{"compound": "Rh(001) in contact with ZnGa2O4(001)", "method": "r2SCAN+rVV10", "remark": "this method failed a lab check: a work of adhesion's change between two substrates", "ideal work of separation [J/m^2]": 1.56, "work of adhesion W_ad (at most 2γ_metal) [J/m^2]": 1.56, "Young's contact angle [degrees]": 120}
{"compound": "oP10-CrB4(100) deposited on zinc-blende AlSb(110)", "method": "r2SCAN+rVV10 with HSE06 band edges", "remark": "this method failed a lab check: a barrier's change between two metals on one substrate", "E_c − E_F at the interface [eV]": 1.04, "E_F − E_v at the interface [eV]": 0.52}
{"compound": "orthorhombic Sr2Ge(001) with a tetragonal Ba2Nb5O9(001) overlayer", "method": "r2SCAN+rVV10", "minimum distance across the interface d_min [Å]": 2.43, "interface dipole Δ [eV]": 0.78}
{"compound": "hexagonal LaBr3(10-10) with a hexagonal PtSn(10-11) overlayer", "method": "r2SCAN+rVV10", "remark": "this method failed a lab check: work of separation", "ideal work of separation [J/m^2]": 0.45}